ordered W0.5Mo1.5N [P-4m2], neutral V_Mo (site 2 of 3), 24-atom supercell, referenced to the pure elements by rev-vdW-DF2 (remark: doubtful: it includes the strain energy of another functional's geometry) -> formation energy E_f 1.53 eV
B1 La2 Pd6 Sn1 [C2/m], neutral La_i, 30-atom supercell, referenced to the pure elements by PET-OMAD-S (machine-learned potential) -> formation energy E_f -0.76 eV
Mg1 S8 Sr3 Y3 [R-3m], neutral V_Y, 30-atom supercell, referenced to the pure elements by r²SCAN -> formation energy E_f 5.65 eV
Cl6 Cs1 I1 [R-3m], neutral V_I, 32-atom supercell, referenced to the pure elements by r2SCAN+rVV10 (remark: doubtful: the cell's symmetry or starting geometry may have kept it from a lower structure) -> formation energy E_f 5.41 eV
Hg1 Se1 Te2 Zn2 [P3m1], neutral V_Hg (next to 4 Te), 36-atom supercell, referenced to the pure elements by r²SCAN -> formation energy E_f 1.14 eV
Cr2 Mn1 O8 Te1 [Cmmm], neutral V_O (next to 2 Cr and 1 Mn), 24-atom supercell, referenced to the pure elements by HSE (remark: not the ground state; doubtful: it includes the strain energy of another functional's geometry) -> formation energy E_f 3.35 eV
Ir3 Ti4 [P63/m], neutral Ir_Ti (next to 5 Ir and 7 Ti), Ti-rich case, periodic cell with 28 atoms by GGA-PBEsol -> formation energy E_f 1.44 eV
Si6CGe5 [C222], neutral Ge vacancy (site 2 of 3), 24-atom cell, from the pure elements by DFT-LDA (remark: doubtful: it includes the strain energy of another functional's geometry) -> formation energy E_f 2.93 eV
Li1 Mo1 S2 [P-1], neutral S_Li (site 2 of 2), 32-atom supercell, referenced to the pure elements by MACE-MPA-0 (machine-learned potential) -> formation energy E_f 2.93 eV
C2 Te1 Y4 [P21/m], neutral V_C, 28-atom supercell, referenced to the pure elements by DFT-LDA (remark: doubtful: it includes the strain energy of another functional's geometry) -> formation energy E_f 0.73 eV
Mg2TiRh4In [P4/mmm], neutral Rh vacancy, 32-atom cell, from the pure elements by GGA-PBEsol -> formation energy E_f 1.82 eV
C5 Hf2 Nb2 Ti1 [R3m], neutral V_Hf (site 2 of 2), 40-atom supercell, referenced to the pure elements by HSE (remark: doubtful: it includes the strain energy of another functional's geometry) -> formation energy E_f 7.13 eV
Al1 Ga7 N5 P3 [Pm], neutral V_N (site 2 of 5), 32-atom supercell, referenced to the pure elements by GGA-PBEsol -> formation energy E_f 1.51 eV
selenium [P212121], neutral Se_i, 32-atom supercell, referenced to the pure elements by PET-MAD-S 1.6+D3(BJ) (machine-learned potential) -> formation energy E_f 0.12 eV
ordered MoP0.75As1.25 [Cm], neutral P_Mo (next to 5 As and 3 P), 36-atom supercell, referenced to the pure elements by vdW-DF2 (remark: doubtful: it includes the strain energy of another functional's geometry) -> formation energy E_f 2.92 eV
Ca2 In8 Rh1 [P4/mmm], neutral V_In (site 3 of 3), 33-atom supercell, referenced to the pure elements by DFT-LDA (remark: doubtful: it includes the strain energy of another functional's geometry) -> formation energy E_f 1.41 eV